Calculated properties

r2SCAN ΔSCF on r2SCAN+rVV10 geometries gives a surface Hf atom (bonded to 3 O and 5 F; 2.1 Å below the adsorbate-free surface's top heavy atom) beside intact adsorbed HfCl4 on fluorinated (1̄11) surface of monoclinic HfO₂ with 18.3 F atoms per nm² (adsorption density 0.76 nm⁻²) (remark: its lab check passed, but had no case like this; the surface is metastable, as it has a lower form; partly dissociated, with a bond stretched by over 18%; a bond of the surface opens; less sure for a transition metal in a compound) a Hf 4f7/2 chemical shift referenced to the substrate's own Hf 4f7/2 line of 1.13 eV, an initial-state part of BE(Hf 4f7/2) − BE(substrate Hf 4f7/2) of 0.90 eV and a final-state (screening) contribution to the Hf 4f7/2 binding energy shift from the substrate line of 0.23 eV.
PBEsol ΔSCF on r2SCAN+rVV10 geometries predicts that a Hf atom (bonded to 4 Cl and H) of intact adsorbed HfCl4 on H/Si(100)-(2×1) (1 ML, one H per dimer atom) (adsorption density 0.85 nm⁻²) (remark: not checked against measurements; less sure, as electrons probably drifted into a level that the hole pulls down; less sure for a transition metal in a compound) has a Hf 4f7/2 XPS peak shift in binding energy, referenced to Hf with 4 bonded Cl neighbours in HfCl₄ vapour of -1.85 eV.
HSE06 ΔSCF on r2SCAN+rVV10 geometries predicts that a Hf atom (in C6H18HfN3; bonded to 3 N, and to 3 O of the surface) of the adsorbed product of the step O-H* + Hf(NMe2)4 → O-Hf(NMe2)3* + HNMe2 on 4H-SiC(0001) surface whose top silicon atoms each carry one chemisorbed OH (adsorption density 1.02 nm⁻²) (remark: not checked against measurements; an idealized termination; the product may have lower forms; less sure for a transition metal in a compound) has a ΔE_b(Hf 4f7/2) with respect to Hf with 4 N nearest neighbors in gaseous Hf[N(CH3)2]4 of 0.20 eV.
HSE06 ΔSCF on r2SCAN+rVV10 geometries gives a Hf atom (in C2H7HfO3; bonded to 3 O, and to 2 O of the surface) of the adsorbed product of the step O-Hf(OMe)3* + H2O → O-Hf(OH)(OMe)2* + MeOH (earlier: Hf(OMe)4 monomer binds at O-H and loses OMe as MeOH) on α-cristobalite SiO₂(101) slab with single (Q3) silanols at a coverage of 4.9 nm⁻² (adsorption density 0.61 nm⁻²) (remark: not checked against measurements; the product may have lower forms; less sure for a transition metal in a compound) a core-level Hf 4f7/2 binding-energy shift (relative to Hf bonded to 4 O in gaseous Hf(OMe)4) of 0.88 eV.
HSE06 ΔSCF on r2SCAN+rVV10 geometries predicts that a Hf atom (bonded to 4 Cl, and to 2 O of the surface) of intact adsorbed HfCl4 on OH-terminated m-ZrO₂(1̄11) (4.5 bridging OH nm⁻²) (adsorption density 0.75 nm⁻²) (remark: not checked against measurements; a bond of the surface opens; less sure for a transition metal in a compound) has a Hf 4f7/2 XPS peak shift in binding energy, referenced to Hf with 4 bonded Cl neighbours in HfCl₄ vapour of -2.51 eV.
PBEsol ΔSCF on r2SCAN+rVV10 geometries predicts that a Hf atom (in C6H23HfN6Ti; bonded to 3 N, and to 4 N of the surface) of the adsorbed product of the step Hf-N-H* + Ti(NMe2)4 → Hf-N-Ti(NMe2)3* + HNMe2 (earlier: HfCl4 binds at N-H and loses Cl as HCl, then NH3 replaces the grafted group's Cl with NH2, releasing HCl (three times)) on β-Si3N4(0001) with 6.0 NH2 and 6.0 NH per nm² (coverage 0.67 per nm²) (remark: not checked against measurements; the product may have lower forms; less sure for a transition metal in a compound) has a Hf 4f7/2 XPS peak shift in binding energy, referenced to Hf with 4 bonded Cl neighbours in HfCl₄ vapour of -5.15 eV.